Computed values

Q: What does PBE give for neutral Liᵢ in barium oxide (BaO₂) in Immm, orthorhombic (under -1.6% of biaxial strain in the (100) plane, 24-atom cell, O-rich) (remark: doubtful: it includes the strain energy of another functional's geometry)?
A: The defect formation enthalpy ΔHf is 1.72 eV.

Task: estimate the MACE-MPA-0 (machine-learned potential) result for a neutral Ta vacancy (site 1 of 2) in Ta2WMoC4 in Amm2 (24-atom cell, from the pure elements).
Answer: defect formation enthalpy ΔHf 4.27 eV

Q: What does PBE+D3(BJ) give for neutral Vac_{Sb} (3-fold site) in S1 Sb2 Te2 in R3m, rhombohedral (35-atom cell, from the pure elements)?
A: The defect formation enthalpy ΔHf is 1.68 eV.

Task: estimate the LDA result for neutral Vac_{S} (next to 1 Cd and 3 Hg) in cadmium mercury sulfide (CdHgS₂) in R3m, rhombohedral (28-atom cell, from the pure elements) (remark: doubtful: it includes the strain energy of another functional's geometry).
Answer: defect formation enthalpy ΔHf 2.34 eV

Q: What does MACE-MPA-0+D3(BJ) (machine-learned potential) give for neutral Vac_{Zn} in magnesium zinc oxide (MgZnO₂) in P-4m2, tetragonal (32-atom cell, from the pure elements)?
A: The defect formation enthalpy ΔHf is 4.69 eV.

Q: What does MS2 give for neutral Vac_{Se} (site 3 of 5) in Cd6 Se5 Te1 in P1, triclinic (24-atom cell, from the pure elements) (remark: doubtful: it includes the strain energy of another functional's geometry)?
A: The defect formation enthalpy ΔHf is 2.75 eV.

Q: What does PBE give for neutral Vac_{Al} in indium aluminum nitride (InAlN₂) in I-42d, tetragonal (32-atom cell, from the pure elements)?
A: The defect formation enthalpy ΔHf is 9.11 eV.

Task: estimate the PBE result for neutral Vac_{Si} in N2 Si1 Zn1 in P3m1, trigonal (36-atom cell, from the pure elements).
Answer: defect formation enthalpy ΔHf 4.55 eV